According to DFT-HSE06, wurtzite AlN with In on 16.7% of the cation sites, with the dopants confined to every second basal plane (stress-free, Al40In8N48 cell) (remark: the same calculation in r2SCAN+rVV10 missed its lab check) has an optical dielectric constant normal to the c-axis of 4.46 and an ion-clamped dielectric constant parallel to c of 4.65.

At the LAK with a full core hole on r2SCAN geometries level, a random O atom in amorphous In-Ga-O with In:Ga = 1:1 (undefected) (remark: such values missed their lab check; a learned potential made the glass) shows a site-to-site variation (1σ) in the O K-edge XAS centroid energy across 32 sites of 0.28 eV, an O K-edge XAS centroid (528–548 eV, 1 eV broadening, calibrated to the measured ZnO peak), averaged over the 7 sites bonded to 2 In and 1 Ga of 538.55 eV, an O K-edge XAS centroid (528–548 eV, 1 eV broadening, calibrated to the measured ZnO peak), averaged over the 6 sites bonded to 2 In and 2 Ga of 538.65 eV, an E_centroid (O K-edge XAS, 528–548 eV, 1 eV broadening, calibrated to expt. ZnO peak, avg. of the 3 sites bonded to 3 In) of 538.17 eV, an O K-edge XAS centroid (528–548 eV, 1 eV broadening, calibrated to the measured ZnO peak), averaged over the 5 sites bonded to 3 In and 1 Ga of 538.33 eV and an O K-edge XAS centroid (528–548 eV, 1 eV broadening, calibrated to the measured ZnO peak), averaged over the 8 sites bonded to 1 In and 2 Ga of 538.74 eV.

According to DFT-r2SCAN, the Ir_Si defect in 4H-carborundum (hexagonal Si site, spin moment 0 μB in charge state +1 and 1 μB in charge state 0) (remark: such energies were too low in their lab check) has a vertical luminescence energy for conduction-band electron capture, initial defect charge +1 of 0.88 eV, a vertical electron photoionization energy of the defect in charge state 0 of 1.43 eV, a classical (Franck-Condon) emission energy for radiative hole capture at charge 0 of 1.17 eV and an E_abs for hole photoemission to the valence band from q = +1 (vertical) of 1.73 eV.

According to r2SCAN+rVV10, a C atom (bonded to 3 H and C; 0.2 Å above the adsorbate-free surface's top heavy atom; one of 2 alike) of intact adsorbed InEt3 on bare a-InGaZnO4 surface (at a coverage of 0.86/nm²) (remark: one small patch, and a learned potential made the glass; at best metastable, as a reacted form is lower) has a length of the C–H bond of 1.10 Å and a length of the C–C bond of 1.53 Å.

According to r2SCAN+rVV10//rev-vdW-DF2, CH3CH* → CH3C* + H* on Rh(111) (remark: not checked against measurements; the slab's lower magnetic state isn't used) has an energy change of the surface reaction, each species adsorbed on its own of -0.84 eV.

According to transition-state theory on rev-vdW-DF2//r2SCAN+rVV10, the reaction C5HF6O2* + H2O → Hhfac + OH* at a full inhibitor layer of hexafluoroacetylacetone (enol) (bound by Hhfac → C5HO2F6* + ½ H2; 2.0 per nm²) on W (110), bare (1.48 nm² slab cell, gas phase at 10 Pa) (remark: r2SCAN+rVV10 missed its lab check on layers' densities and losses) has a log10(net TOF / s⁻¹) at 150 °C, without competing reactions of -23.0, a log10(net TOF / s⁻¹) at 250 °C, without competing reactions of -17.0, a log10(net TOF / s⁻¹) at 350 °C, without competing reactions of -13.0 and a log10(net TOF / s⁻¹) at 450 °C, without competing reactions of -10.1.

According to r2SCAN ΔSCF on r2SCAN+rVV10 geometries, a surface Al atom (bonded to 6 Ni and 3 Al, and to F of the adsorbate; 0.2 Å above the adsorbate-free surface's top heavy atom; one of 4 alike) beside intact adsorbed WF6 on clean NiAl(110) (at a coverage of 1.08/nm²) (remark: its lab check passed, but had no case like this; partly dissociated, with a bond stretched by over 18%; may be in another magnetic state; at best metastable, as a reacted form is lower) has a ΔBE(Al 2p3/2) vs. the substrate peak of 0.38 eV, a ΔBE_initial(Al 2p3/2) vs. substrate peak of 0.54 eV and a relaxation contribution to the Al 2p3/2 chemical shift with respect to the substrate peak of -0.16 eV.

According to transition-state theory on rev-vdW-DF2//r2SCAN+rVV10 (no better than guessing on published processes), the initial uptake of MoO2Cl2 after the inhibitor acetylacetone (enol) (100 Pa; a full layer wherever it stays) on bare C54-TiSi2(001) versus amorphous HfO2 with 6.7 OH per nm² (precursor at 10 Pa) (remark: this method missed its lab check on sticking probabilities; first steps on ideal surfaces, not a film's selectivity; one patch of a glass that a learned potential made; the limits are for a further step that takes 1 s or no time; the slab has a lower form; this approach missed its lab check on selectivity; uptake on HfO2 is rough; uptake on TiSi2(001) is rough) has a lower bound on log₁₀(r_TiSi2(001)/r_HfO2) at 250 °C of 6.0 and a log10 of the TiSi2(001)/HfO2 uptake rate ratio, upper limit, at 250 °C of 9.7.

According to PBEsol ΔSCF on r2SCAN geometries, the O_i–Si_In center in bixbyite indium sesquioxide [Ia-3, no. 206] (charge -1, on the In site with 6 O at 2.13 to 2.23 Å, atom: Si with 4 O at 1.63 to 1.67 Å, part of the defect) (remark: such values missed their lab check; the frozen core may make Si's shifts 10 to 20% too large) has a Si 2p core-level binding energy shift relative to substitutional Si on the In site in charge state +1 of -1.34 eV.

According to ωB97M-V/C-PCM//B3LYP-D4, the aqueous cleavage of the Zn-O bond of Zn(OH)(H2O)2-OSn(OH)3 (a cluster model of an oxide of In, Ga, Zn or Sn, such as IGZO or ITO) by oxalic acid (extra explicit waters: 3, etchant: 1 M, path: new group binds to the metal first) (remark: this method missed its lab check; the vibrations don't confirm a saddle; includes the metal's uptake of water; the metal may hold too few waters; forms with a further bridge, which can be much lower, were left out) has a Gibbs energy of the Zn–O bond-forming transition state (TS2) at 25 °C measured from the reactants at infinite separation of -91.6 kJ mol⁻¹.

At the DFT-PBEsol level, the perovskite compound SrTiO3 ((111)-oriented film under +1% biaxial strain, space group P1, pseudocubic axes with a ≤ b ≤ c) (remark: the same calculation in PBEsol on the r2SCAN+rVV10 structure missed its lab check) shows an optical dielectric constant ε_opt (E ∥ a) of 6.00, an ε∞ (E ∥ b) of 6.07 and an ε^∞_cc of 6.11.

According to RPBE//rev-vdW-DF2, dissociation of adsorbed SiCl2F2 into SiClF2* and Cl* on Si-terminated Mo3Si(110) (remark: DFT didn't follow the whole path; the reactant is unbound in this method, so this means little) has an ETS − EIS, with the adsorbed reactant as initial state of 0.65 eV.